Simulation summary

Q: What does LDA give for sphalerite-type GaN with Mg and W occupying 6.25% and 2.08% of the cation sublattice, respectively (fully relaxed Ga44Mg3WN48 supercell, one special quasi-random structure) (remark: not checked against measurements)?
A: The energy difference from the wurtzite phase, E − E_wurtzite is 5.2 meV per formula unit.

Q: What does r2SCAN give for In-doped layered hexagonal ZnO with charge-compensating cation vacancies (In on 8.33%, vacancies on 4.17% of cation sites), layers held flat (fully relaxed Zn42In4O48 supercell, one special quasi-random structure) (remark: not checked against measurements)?
A: The energy difference from the wurtzite phase, E − E_wurtzite is 75.6 meV per formula unit.

Q: What does r2SCAN+rVV10 give for sphalerite-type AlN with Ca and Ge occupying 4.17% and 4.17% of the cation sublattice, respectively (fully relaxed Al44Ca2Ge2N48 supercell, one special quasi-random structure) (remark: not checked against measurements)?
A: The energy difference from the wurtzite phase, E − E_wurtzite is 62.3 meV per formula unit.

Q: What does r2SCAN+rVV10 give for zinc blende Zn0.67Mg0.33O with Sc on 4.17% of the cation sites and compensating vacancies on 2.08% of the cation sites (stress-free, one quasi-random Zn29Mg16Sc2O48 cell) (remark: not checked against measurements)?
A: The energy difference from the wurtzite phase, E − E_wurtzite is 44.2 meV per formula unit.

Q: What does r2SCAN+rVV10 give for rock salt Zn0.67Mg0.33O with S on 8.33% of the anion sites (fully relaxed Zn32Mg16O44S4 supercell, one special quasi-random structure) (remark: this method missed its lab check)?
A: The energy difference from the wurtzite phase, E − E_wurtzite is 111.2 meV per formula unit.

Q: What does LDA give for rock salt AlN with Mg on 12.5% of the cation sites and compensating vacancies on 4.17% of the N sites (stress-free, one quasi-random Al42Mg6N46 cell) (remark: the same calculation in r2SCAN+rVV10 missed its lab check)?
A: The energy difference from the wurtzite phase, E − E_wurtzite is 106.4 meV per formula unit.

Q: What does HSE06 on r2SCAN+rVV10 geometries give for tin-doped zinc blende Zn0.67Mg0.33O, 4.17% of cation sites, with vacancy compensation on 4.17% of cation sites (fully relaxed Zn28Mg16Sn2O48 supercell, one special quasi-random structure) (remark: not checked against measurements)?
A: The energy difference from the wurtzite phase, E − E_wurtzite is 61.9 meV per formula unit.

Q: What does PBEsol give for co-substituted layered hexagonal Al0.67Sc0.33N (no buckling allowed) with Hf at a cation fraction of 8.33% and C at an anion fraction of 8.33% (fully relaxed Al28Sc16Hf4C4N44 supercell, one special quasi-random structure) (remark: not checked against measurements)?
A: The energy difference from the wurtzite phase, E − E_wurtzite is 40.1 meV per formula unit.

Q: What does LDA give for rs-ZnO with 4.17% Si and 4.17% charge-compensating vacancies on the cation sites (fully relaxed Zn44Si2O48 supercell, one special quasi-random structure) (remark: the same calculation in r2SCAN+rVV10 missed its lab check)?
A: The energy difference from the wurtzite phase, E − E_wurtzite is 156.6 meV per formula unit.

Q: What does HSE06 on r2SCAN+rVV10 geometries give for zb-BeO:Zn with Zn on 16.7% of cation sites (fully relaxed Be40Zn8O48 supercell, one special quasi-random structure) (remark: not checked against measurements)?
A: The energy difference from the wurtzite phase, E − E_wurtzite is 11.3 meV per formula unit.

Q: What does HSE06 on r2SCAN+rVV10 geometries give for BeO in the layered hexagonal phase, with the layers constrained to be flat (under no external stress) (remark: not checked against measurements)?
A: The energy difference from the wurtzite phase, E − E_wurtzite is 259.4 meV per formula unit.

Q: What does HSE06 on r2SCAN+rVV10 geometries give for rs-ZnO with 4.17% Ti and 4.17% charge-compensating vacancies on the cation sites (fully relaxed Zn44Ti2O48 supercell, one special quasi-random structure) (remark: the same calculation in r2SCAN+rVV10 missed its lab check)?
A: The energy difference from the wurtzite phase, E − E_wurtzite is 201.7 meV per formula unit.

Task: estimate the r2SCAN+rVV10 result for cubic (zinc blende) Al0.75Sc0.25N with 8.33% cation substitution by Ti and 8.33% anion substitution by C (fully relaxed Al32Sc12Ti4C4N44 supercell, one special quasi-random structure) (remark: not checked against measurements).
Answer: energy difference from the wurtzite phase, E − E_wurtzite 119.6 meV per formula unit

Q: What does r2SCAN give for layered hexagonal (held flat) ZnS with Cd on 16.7% of the cation sites (stress-free, one quasi-random Zn40Cd8S48 cell) (remark: not checked against measurements)?
A: The energy difference from the wurtzite phase, E − E_wurtzite is 318.8 meV per formula unit.

Q: What does r2SCAN give for rock salt AlN with C on 2.08% of the anion sites and O on 2.08% of the anion sites (Al48CN46O cell at its equilibrium lattice parameters) (remark: the same calculation in r2SCAN+rVV10 missed its lab check)?
A: The energy difference from the wurtzite phase, E − E_wurtzite is 338.1 meV per formula unit.

Q: What does r2SCAN+rVV10 give for rock salt-type Al0.75Sc0.25N:Mg,Zr (2.08% Mg, 2.08% Zr, relative to all cations) (fully relaxed Al34Sc12ZrMgN48 supercell, one special quasi-random structure) (remark: this method missed its lab check)?
A: The energy difference from the wurtzite phase, E − E_wurtzite is 149.7 meV per formula unit.